First-principles data

[harmonic transition-state theory on r²SCAN+rVV10//rev-vdW-DF2] reaction Ir(EtCp)(CO)2* → Ir(EtCp)(CO)* + CO* on Ir(111) precovered with 5.6 NH per nm², 1.61 nm² cell (remark: the same calculation in rev-vdW-DF2 missed its lab check on clean surfaces' barriers; the layer rearranges into a higher form than its reference, and a lower one may exist; an adsorbate's ring lies on the surface, and has nearly left its metal; the layer has a lower arrangement that the search missed; the barrier may be too high, as the path starts above the reactants' lowest state; the search may have missed a lower arrangement of the layer; may be too fast, as any rise to the separated fragments isn't counted): base-10 logarithm of the forward reaction rate constant in s⁻¹ at 200 °C = 0.7, base-10 logarithm of the forward reaction rate constant in s⁻¹ at 300 °C = 3.0, base-10 logarithm of the forward reaction rate constant in s⁻¹ at 400 °C = 4.5
[harmonic transition-state theory on optB88-vdW//rev-vdW-DF2] the reaction cyclo[C(CH3)CH2CH2CH2CH]* → cyclo[C(CH3)CH2CH2CHCH]* + H* on Si-terminated ZrSi2(021) (axes c < a < b) (remark: the same calculation in rev-vdW-DF2 missed its lab check on barriers): base-10 logarithm of the forward reaction rate constant in s⁻¹ at 200 °C = 3.9, base-10 logarithm of the forward reaction rate constant in s⁻¹ at 300 °C = 5.5, base-10 logarithm of the forward reaction rate constant in s⁻¹ at 400 °C = 6.7, log10 k_b (s⁻¹ per site, unit coverages) at 300 °C = 2.1, log₁₀ of the surface reaction probability per collision from the gas phase at 300 °C = -3.5